Calculated properties

Crystal, Space group, Case, Theory, Remark, Axial ¹⁸³W hyperfine coupling b (A∥ = a + 2b) [MHz]
HfZrO4, Pc, "Mg on Hf's site next to W on Hf's site, polar orthorhombic phase, Hf and Zr in alternate (001) planes, charge -1, spin 1/2, about C1 symmetry, nucleus: W with 7 O at 1.92 to 2.27 Å, part of the defect and with the most spin", HSE, "transition-metal guests' couplings missed their lab check; the orbital term is left out, and may be large; the isotropic part lacks core polarization; in a test radical the isotropic part was over 25% off the all-electron value", -35.7
monoclinic HfO2, -, "W–vacancy defect pair (W_Hf–v_O), charge 0, spin 1, on the O site with 4 Hf at a mean 2.20 Å, about C1 symmetry, nucleus: W with 6 O at 2.06 to 2.19 Å, part of the defect and with the most spin", PBEsol on HSE06 geometries, "transition-metal guests' couplings missed their lab check; the orbital term is left out, and may be large; the isotropic part lacks core polarization", 8.53